Calculated properties

Calculations on the (111) surface of PrIn2Sn (P4/mmm) with r2SCAN (remark: on (111), C nearest to In, O to In and Pr) yield an energy of CO2's fragments side by side in r2SCAN of 0.13 eV.

With r2SCAN, we obtain for Fe3InSn2 (0001) (P6/mmm) (remark: on the Fe3In side of (0001), next to Fe) an energy of CO2's fragments side by side in r2SCAN of -1.54 eV.

Calculations on MnFe2Ga3 (131) (Cmmm) with r2SCAN (remark: on (131), C next to Fe, O to Ga and Mn) yield an energy of CO2's fragments side by side in r2SCAN of -0.66 eV.

Calculations on ErAu2 (110) (I4/mmm) with r2SCAN (remark: on (110), C next to Er, O to Au and Er) yield an energy of CO2's fragments side by side in r2SCAN of 0.34 eV.

With r2SCAN, we obtain for the (001) surface of TlPb4Se5 (I4/mmm) (remark: on the TlSe side of (001), C nearest to Tl, O to Se) an energy of CO2's fragments side by side in r2SCAN of 3.15 eV.

Calculations on NiPdSi (11-21) (P-62m) with r2SCAN (remark: on the NiSi side of (11−21), C next to Ni, O to Ni and Si) yield an energy of CO2's fragments side by side in r2SCAN of -1.53 eV.

With r2SCAN, we obtain for ScInSn (010) (Cmcm) (remark: on the ScSn side of (010), next to Sc) an energy of CO2's fragments side by side in r2SCAN of -1.33 eV.

With r2SCAN, we obtain for NiRhAs (111) (P4/nmm) (remark: on (111), C next to Rh, O to Ni and Rh) an energy of CO2's fragments side by side in r2SCAN of -0.18 eV.

Calculations on SrRh4As12 (100) (Im-3) with r2SCAN (remark: on the SrAs4 side of (100), C next to Sr, O to As and Sr) yield an energy of CO2's fragments side by side in r2SCAN of 0.62 eV.

With r2SCAN, we obtain for the (101) surface of Cu2GeTeSe2 (Imm2) (remark: on the Cu2Ge side of (101), C next to Cu, O to Ge) an energy of CO2's fragments side by side in r2SCAN of 1.19 eV.

With r2SCAN, we obtain for Li2AgSn (110) (F-43m) (remark: on (110), nearest to Ag and Li) an energy of CO2's fragments side by side in r2SCAN of -0.55 eV.